- wurtzite AlN, C_N-Si_Al associate, charge +1, spin 1/2, about Cs symmetry, nucleus: Al with 3 N at 1.87 to 1.91 Å and 1 C at 1.99 Å, 1.99 Å from the atom with the most spin, mean of 2 alike: r2SCAN on HSE06 geometries (remark: the isotropic part lacks core polarization) ²⁷Al isotropic hyperfine coupling constant -18.3 MHz, ²⁷Al dipolar hyperfine coupling b (A_∥ = a_iso + 2b) 3.14 MHz
- monoclinic HfO2 (P21/c), Al on Hf's site next to Ta on Hf's site, charge +1, spin 1/2, about C1 symmetry, nucleus: Al with 6 O at 1.84 to 2.10 Å, part of the defect, 2.08 Å from the atom with the most spin: r2SCAN on HSE06 geometries (remark: a lower, rearranged state exists; the isotropic part lacks core polarization) ²⁷Al isotropic hyperfine coupling constant -16.9 MHz, ²⁷Al dipolar hyperfine coupling b (A_∥ = a_iso + 2b) 0.67 MHz
- α-Al2O3 (No. 167), Ta_i, charge -1, spin 1, about C1 symmetry, nucleus: Al with 4 O at 1.81 to 1.91 Å, 2.34 Å from the atom with the most spin: PBEsol on HSE06 geometries (remark: this charge is never the stable one; the ground state is unsure; the isotropic part lacks core polarization) ²⁷Al isotropic hyperfine coupling constant -24.9 MHz, ²⁷Al dipolar hyperfine coupling b (A_∥ = a_iso + 2b) -1.05 MHz
- wurtzite GaN (P63mc), Al on Ga's site next to Mn on Ga's site, charge -1, spin 5/2, about C1 symmetry, nucleus: Al with 4 N at 1.85 to 1.91 Å, part of the defect, 3.18 Å from the atom with the most spin: PBEsol on HSE06 geometries (remark: the isotropic part lacks core polarization) ²⁷Al isotropic hyperfine coupling constant 3.26 MHz, ²⁷Al dipolar hyperfine coupling b (A_∥ = a_iso + 2b) 0.54 MHz